crystal  symmetry  system  method  result
SeTe₂  R3m, #160  biaxially strained by -1% in the (0001) plane  r²SCAN+D3(BJ)  atomic volume 30.4 Å^3/atom
IrV  Pm3̄m, #221  -  AM05+SOC  total magnetic moment per atom 0.79 μB/atom
CuSn₄  Ccce, #68  ε = +2% along [010], all other strain components zero  vdW-DF3-opt1  mean density of states in a window of roughly ±0.2 eV centred on EF 0.445 states/eV per atom
Al₅Ga  P3̄m1, #164  -  PBEsol  (ρλ)_c 5.343 10⁻¹⁶ Ω m²
GaLi₂Te₄Tl  I4̄, #82  uniaxial strain ε = -2% along [001]  r²SCAN  frequency of the lowest Γ-point optical mode (negative values denote imaginary frequencies) 41.08 1/cm; direction-averaged optical dielectric constant 7.665; long-wavelength refractive index n∞ averaged over polarisation directions 2.768
Cd₂MgS₃  P3̄m1, #164  -  PBEsol  atomic volume 19.0 Å^3/atom
ReIr5  Cmmm  -1.5% biaxial strain in the (001) plane  r²SCAN  longest Ir–X distance (X = first-shell neighbor) 2.777 Å; εzz (z normal to the (001) plane) 1.219 %
Hf₂O₆W  C2, #5  -  PBEsol  atomic volume 22.4 Å^3/atom
Al₂AsIn₂Sb₃  P3m1, #156  -  HSE06  theoretical bandgap 0.39 eV
Ni2CuAl3  Cmmm  -  HSE06  heat of formation -0.57 eV per atom
B₂GaInN₄  I4̄2m, #121  ε = +1.6% along [001], all other strain components zero  PET-OMat-S (machine-learned potential)  strain energy 3.016 meV atom⁻¹; uniaxial normal stress (compression negative) 6.500 GPa
At₂Cl₂Cs₂Pb  I4/mmm, #139  -  PBEsol  atomic volume 43.7 Å^3/atom